{"compound": "beryllium telluride", "space_group": "F-43m, cubic", "system": "under [100] uniaxial tensile stress", "method": "r2SCAN", "remark": "past the first instability in r2SCAN", "separation of the beryllium–tellurium neighbours most extended by the load at 30% applied tensile strain [Å]": 2.667, "separation of the beryllium–tellurium neighbours most extended by the load at 32.5% applied tensile strain [Å]": 2.691, "separation of the beryllium–tellurium neighbours most extended by the load at 35% applied tensile strain [Å]": 2.717, "separation of the beryllium–tellurium neighbours most extended by the load at 37.5% applied tensile strain [Å]": 2.743, "separation of the beryllium–tellurium neighbours most extended by the load at 40% applied tensile strain [Å]": 2.770, "separation of the beryllium–tellurium neighbours most extended by the load at 42.5% applied tensile strain [Å]": 2.797}